First-principles data

Calculations on monoclinic Y₂C₂Se (C2/m, no. 12) with r2SCAN+rVV10, from the optical spectrum yield a plasma frequency of the Drude term of 4.52 eV.

With r2SCAN+rVV10, from the optical spectrum, we obtain for Y4HgTe3 (Cmmm) a plasma frequency of the Drude term of 2.57 eV.

Calculations on tetragonal CaPt₂Si₂ (calcium platinum silicide) (I4/mmm, no. 139) (wavelength: 633, thickness: 10) with PBEsol, from the optical spectrum yield a plasma frequency of the Drude term of 5.15 eV.

With r2SCAN, from the optical spectrum, we obtain for Ba5Cu42P10 (P4/mmm) a plasma frequency of the Drude term of 4.40 eV.

With PBE, from the optical spectrum, we obtain for ScGaAl2 (P4/mmm) (wavelength: 633, thickness: 10) a plasma frequency of the Drude term of 5.90 eV.

With r2SCAN, from the optical spectrum, we obtain for tetragonal Cu₃S₂ (copper sulfide) (P4̄2₁m, no. 113) (wavelength: 633, thickness: 200) a plasma frequency of the Drude term of 1.90 eV.

With r2SCAN+rVV10, from the optical spectrum, we obtain for rhombohedral RbAuC₄ (rubidium gold carbide) (R3̄m, no. 166) a plasma frequency of the Drude term of 3.52 eV.